First-principles data

crystal  space group  system  functional  remark  result
an extra Pd atom in amorphous HfO2  -  charge +2, Fermi level at mid-gap, mean over cells' lowest sites  DD-PBE0 on r2SCAN geometries  not checked against measurements; a learned potential made the glass; the glass settled further in some cells  insertion energy relative to an isolated Pd atom -0.94 eV
the reaction HCOOH* → HCO* + OH* on Mo(321) precovered with 3.0 (CH3)3CN per nm²  -  1.67 nm² cell  harmonic transition-state theory on r2SCAN+rVV10//rev-vdW-DF2  the same calculation in rev-vdW-DF2 missed its lab check on clean surfaces' barriers; the layer rearranges into a lower form than its reference; the layer has a lower arrangement that the search missed; counts from the reactant's rearranged layer; the top may be too high, as its layer is in a higher form than the reactant's; the search may have missed a lower arrangement of the layer  log10 of the forward rate coefficient in s⁻¹ at 200 °C 9.2; log10 of the forward rate coefficient in s⁻¹ at 300 °C 10.0; log10 of the forward rate coefficient in s⁻¹ at 400 °C 10.5
ceria (cerium(IV) oxide)  Fm-3m, no. 225  Ni interstitial defect, dopant-favourable growth limit, μ_Ni − μ_Ni(elemental) = 0 eV  r2SCAN with HSE06 band edges  a lower state may be missing; not checked against measurements  energy of formation for net charge +3 with the electron chemical potential at the VBM -3.32 eV; energy of formation for net charge +2 with the electron chemical potential at the VBM -2.45 eV; energy of formation for net charge +1 with the electron chemical potential at the VBM -0.31 eV; energy of formation for net charge 0 with the electron chemical potential at the VBM 2.83 eV; midgap formation energy 1.18 eV
non-crystalline In-Ga oxide of metal composition In:Ga = 1:5  -  O atom (bonded to 1 In and 2 Ga at 1.86 to 2.08 Å), sample 4, generated by quenching, no defect introduced  r2SCAN with semicore states  such values missed their lab check; a learned potential made the glass  oxygen-17 quadrupolar coupling C_Q 5.21 MHz